Calculated properties

At the B2GP-PLYP-D3(BJ)//ωB97X-D3(BJ) level, the gas-phase dissociation [Al(NMe2)3]2 → Al(NMe2)3 + Al(NMe2)3 (remark: not checked against measurements) shows a ΔE_diss(0 K) of 2.07 eV.

At the CCSD(T)//ωB97X-D3(BJ) level, the gas-phase dissociation SiH2(thf) → SiH2 + THF (thf: tetrahydrofuran) (remark: not checked against measurements) shows a ΔE_diss(0 K) of 0.93 eV.